Simulation summary

Within r2SCAN+rVV10, Ta₃SrSe₆ (P6₃/mcm) is found to have a mean net atomic charge of Sr from Bader analysis of 1.53 e, a mean net atomic charge of Ta from Bader analysis of 1.52 e and a mean net atomic charge of Se from Bader analysis of -1.01 e. InCuPtPd (Pmmm) was studied in r²SCAN, where its real dielectric function ε1(633 nm) equals -6.6 and its Im(ε) at 633 nm equals 18. ε-SnCu₃ (Cmcm) was studied in r²SCAN, where its density of states at the Fermi level with spin-orbit coupling equals 0.26 per eV per atom. Within r²SCAN, SnRh₂Sr (P6₃/mmc) is found to have a principal component of the electric field gradient at the strontium site of -9.38 ×10²¹ V/m², an EFG asymmetry parameter η at the Sr site of 0.00, a magnitude of the Sr quadrupole coupling constant of 69.2 MHz, a highest ν_NQR(Sr) of 11.5 MHz, a principal component of the electric field gradient at the rhodium site of 4.71 ×10²¹ V/m² and an EFG asymmetry parameter η at the Rh site of 0.00. Within r²SCAN, GaRbFr₂F₆ (Fm3̄m) is found to have a formation energy of -3.04 eV per atom. Within r²SCAN, NiLaAs (P6̄m2) is found to have a R(450 nm) of 38 %, a R(550 nm) of 42 %, a R(633 nm) of 45 % and a R(650 nm) of 44 %. BaIrIn (C2/m) was studied in r²SCAN, where its absorptive part of the interband relative permittivity at 3 eV equals 12 and its absorptive part of the interband relative permittivity at 5 eV equals 5.9. Within r2SCAN+rVV10, SiAs₂Te₄ (R3̄m) is found to have a worst-axis ρ0λ of 522 ×10⁻¹⁶ Ω m².